DFT results

We ran HSE06 on InTi2Si in P4/mmm, no. 123 (remark: doubtful) and found that its avg. Fermi velocity vF is 4.888 10⁵ m/s.
We ran WC on PbRu in Pm-3m, no. 221 and found that its avg. Fermi velocity vF is 5.092 10⁵ m/s.
We ran r2SCAN on Ba2IrCu in R3m (-0.75% biaxial strain in the (0001) plane) (remark: doubtful) and found that its avg. Fermi velocity vF is 2.728 10⁵ m/s.
We ran HSE06 on PdNiLa2 in P4/mmm, no. 123 (remark: doubtful) and found that its avg. Fermi velocity vF is 5.731 10⁵ m/s.
We ran HSE06 on CdGa in P-6m2 (on the lattice of MgGa) (remark: doubtful) and found that its avg. Fermi velocity vF is 13.62 10⁵ m/s.
When Ag3Cu in Pm-3m is calculated with r2SCAN+D3(BJ) (remark: doubtful), the avg. Fermi velocity vF is 10.47 10⁵ m/s.
When ordered Ti0.25Zr0.75 in Pmm2, no. 25 is calculated with PBEsol (remark: doubtful), the avg. Fermi velocity vF is 2.486 10⁵ m/s.
We ran MS1 on AgPdLu2 in P4/mmm, no. 123 (remark: doubtful) and found that its avg. Fermi velocity vF is 5.966 10⁵ m/s.
When ordered In0.5Ga0.5As in Pmm2, no. 25 is calculated with PBEsol (remark: doubtful), the avg. Fermi velocity vF is 10.54 10⁵ m/s.
We ran LDA on LaIr in R-3m (remark: doubtful) and found that its avg. Fermi velocity vF is 2.344 10⁵ m/s.
When GaYSi2 in P4/mmm, no. 123 (on the lattice of YGaAl2) is calculated with r2SCAN (remark: doubtful), the avg. Fermi velocity vF is 7.537 10⁵ m/s.
We ran r2SCAN-L on MnCrNb2 in Fm-3m, no. 225 (remark: doubtful) and found that its avg. Fermi velocity vF is 3.784 10⁵ m/s.
We ran SOGGA on RuLa2Se in R-3m, no. 166 (remark: doubtful) and found that its avg. Fermi velocity vF is 2.128 10⁵ m/s.
We ran MS2 on TiSi in P4/mmm and found that its avg. Fermi velocity vF is 5.165 10⁵ m/s.
We ran r2SCAN on Ir3Ru in Pm-3m (remark: doubtful) and found that its avg. Fermi velocity vF is 6.657 10⁵ m/s.
When MgAg2Zn in P4/mmm is calculated with r2SCAN+SOC (remark: doubtful), the avg. Fermi velocity vF is 13.35 10⁵ m/s.
We ran PBEsol on CaLuGaSi in Amm2 (remark: doubtful) and found that its avg. Fermi velocity vF is 3.109 10⁵ m/s.
We ran r2SCAN on ZnCa3 in P-6m2, no. 187 (remark: doubtful) and found that its avg. Fermi velocity vF is 3.089 10⁵ m/s.
When PtIrScMg in P4mm, no. 99 is calculated with HSE06 (remark: doubtful), the avg. Fermi velocity vF is 4.484 10⁵ m/s.
When Zn2AlBa in Fm-3m, no. 225 is calculated with optB88-vdW, the avg. Fermi velocity vF is 9.089 10⁵ m/s.
We ran LDA on PtPd2Cd in P4/mmm (remark: doubtful) and found that its avg. Fermi velocity vF is 3.763 10⁵ m/s.
When NiAl3 in Pmmm is calculated with HSEsol (remark: doubtful), the avg. Fermi velocity vF is 9.795 10⁵ m/s.
We ran PBEsol on ordered ScGa0.5Al0.5 in Fm-3m, no. 225 (remark: doubtful) and found that its avg. Fermi velocity vF is 3.522 10⁵ m/s.
When Ca2PdPt in Fm-3m is calculated with LDA (remark: doubtful), the avg. Fermi velocity vF is 5.243 10⁵ m/s.
We ran PBEsol on L12 Pd3Ti (+1.5% biaxial strain in the (111) plane, other dimensions held) and found that its avg. Fermi velocity vF is 1.975 10⁵ m/s, its strain energy is 9.659 meV atom⁻¹ and its mean in-plane normal stress in the tension-positive convention is 6.824 GPa.
We ran LAK on vulcanite copper monotelluride and found that its avg. Fermi velocity vF is 7.890 10⁵ m/s.
When CsCl-type IrTi is calculated with LDA (remark: doubtful), the avg. Fermi velocity vF is 2.990 10⁵ m/s.
When AlIn2Sc in P4/mmm, no. 123 (on the lattice of YIn2Al) is calculated with optB88-vdW (remark: doubtful), the avg. Fermi velocity vF is 5.741 10⁵ m/s.
We ran HSE06 on ordered Ga0.25Al0.75 in Cmmm, no. 65 (remark: doubtful) and found that its avg. Fermi velocity vF is 11.73 10⁵ m/s.
We ran r2SCAN on ordered Si0.5Sn0.5 in R-3m, no. 166 (-1% uniaxial strain along [0001]) (remark: doubtful) and found that its avg. Fermi velocity vF is 4.468 10⁵ m/s.
When WPt2In in P4/mmm is calculated with r2SCAN (remark: doubtful), the avg. Fermi velocity vF is 4.332 10⁵ m/s.
When ZrPdGa in P-6m2 (on the lattice of NbPdGa) is calculated with HSE06, the avg. Fermi velocity vF is 5.988 10⁵ m/s.